Simulation summary

Ga5P3Se2S (space group No. 25) was studied in r²SCAN, where its average ħω_LO equals 34 meV.

InAlSb2 (space group P-4m2) was studied in r²SCAN, where its n (E ⊥ c) equals 3.463 and its refractive index n_c (E ∥ c) equals 3.457.